Crystal	Space group	System	Method	Work function φ [eV]
AgCu2 (110)	I4/mmm	9.6 Å film	HSE06	4.14
Ba2SnBi2 (010)	Immm	11.1 Å film	r2SCAN+D3(BJ)	3.63
Mn6Co5Pt (001)	Immm	18.2 Å film	r2SCAN	4.31
ScGeSe (100)	P4/nmm	9.2 Å film	N12	3.89
MgYSc (100)	P4/nmm	8.4 Å film	optB88-vdW	2.61
VRh8 (100)	I4/mmm	8.0 Å film	PBEsol	4.57
AuIn4Sb (11-20)	R-3m	6.9 Å film	r2SCAN	4.08
TiVAl2 (110)	P4/mmm	9.6 Å film	HSE06	4.10
Zr4AlAs (101)	P4/mcc	4.2 Å film	HSE06	3.73
Y3C (010)	Immm	5.0 Å film	r2SCAN	2.66
LaPdGaAl (11-20)	R3m	6.4 Å film	HSE06	3.83
Sc5Ni4Zn (101)	P4/mmm	12.4 Å film	PBEsol	3.82
CaAuZn3	-	film, in (100) orientation,, about 8 Å thick, with Pt for the outermost Au	r2SCAN	3.21
MgIn2Ga2	P4/mbm	(100) surface, 10.8 Å film	BEEF-vdW	4.28
IrGa2 (10-10)	P-62m	18.4 Å film	PBEsol	4.81
YNi2Ge	-	film, in (10-10) orientation,, about 10 Å thick (on the ordered crystal's own axes)	r2SCAN	3.34
Sc4Ru3Si (110)	P4/mmm	6.9 Å film	HSE06	4.25
HfAuAg	P4/nmm	(100) surface, 6.9 Å film	PBEsol	3.82
BaSrRhGe (11-20)	R3m	8.6 Å film	HSEsol+SOC	2.74
Ta8Ag (110)	I4/mmm	13.6 Å film	optB86b-vdW	4.97
Ta4Co5	-	(100) film, about 12 Å thick ({110} on the underlying cubic axes), with Ru for the outermost Co	r2SCAN	3.99
NbNiSi2 (100)	P4/nmm	8.9 Å film	PBEsol	4.63
BaPt2GeBi	P21/m	(010) surface, 9.3 Å film	r2SCAN+SOC	3.48
ordered In0.75Ga0.25Te (11-20)	R-3m	10.7 Å film	r2SCAN	4.42